Computed values

Ru(0001) (clean surface), HfCl4 adsorbed on a full inhibitor layer of pentanenitrile (bound by BuCN → C5H8N* + ½ H2; 2.5 per nm²), in-plane cell area 1.57 nm² by rev-vdW-DF2//r2SCAN+rVV10 (remark: not checked against measurements; the inhibitors move aside, over an unknown barrier) => adsorption energy for molecular (undissociated) adsorption, negative if favourable -1.92 eV
clean (110) surface of GaAs, recoil ejection of As from the surface, kick 25° from the outward normal at a random open azimuth to the As atom, which has 3 As-Ga bonds to the surface and is outermost, 1.35 nm² cell at 0 K, one trajectory after a recoil of 9.215 eV by r2SCAN molecular dynamics => potential energy gain after 12.41 fs 0.89 eV, potential energy gain after 24.53 fs 2.31 eV, potential energy gain after 38.1 fs 3.63 eV, potential energy gain after 56 fs 4.40 eV, potential energy gain after 75.51 fs 4.79 eV, potential energy gain after 96.64 fs 5.12 eV
amorphous InGaZnO4, O atom (bonded to 1 In, 1 Ga and 1 Zn; 3.30 Å from the defect) at an O vacancy holding one H (charge +1; as H on metal; the missing O was bonded to 2 In and 1 Ga; nearest metals Ga at 1.8 Å, In at 2.2 Å, In at 3.0 Å, Ga at 3.7 Å and Ga at 3.7 Å) by LAK on r2SCAN geometries (remark: such values missed their lab check; a learned potential made the glass) => ¹⁷O NMR quadrupolar coupling parameter C_Q 4.48 MHz
alpha-quartz SiO$_{2}$, C–Mg complex ($\mathrm{C_{Si}}$–$\mathrm{Mg_{Si}}$), charge -2, C1 symmetry, local vibrational mode: the 4th highest of 4, in a phonon gap by r²SCAN (remark: its lab check passed, but had no case like this; may lie within the host's longitudinal optical band) => ν$_{harm}$ 890 1/cm
amorphous HfO$_{2}$ surface bearing 6.7 OH groups per nm², tetrakis(tert-butoxo)hafnium adsorbed on a full inhibitor layer of butanethiol (bound by BuSH + OH* → C4H9S* + H2O; 3.3 per nm²), less one molecule per cell,, in-plane cell area 1.19 nm², pressure of the gas 10 Pa by transition-state theory on optB88-vdW//r2SCAN+rVV10 (remark: not checked against measurements; crowded by its periodic images; one patch of a glass that a learned potential made; with estimated vibrations) => common logarithm of the fraction of sites occupied by the intact molecule at equilibrium at 250 °C, disregarding reactions -4.1
the reaction SiCl4* → SiCl3* + Cl* on Mo(110) by RPBE//rev-vdW-DF2 (remark: the saddle is mainly another motion than the bond's breaking; further bonds break past the saddle) => E$_{TS}$ relative to the gas-phase reactant 0.65 eV
H$_{2}$S on the 2×1 reconstructed Si(100) surface terminated by one Br per dimer atom, intact molecule, surface coverage 0.85 nm^-2 by HSE06-D3//r2SCAN+rVV10 (remark: not checked against measurements) => adsorption energy (negative if bound) -0.22 eV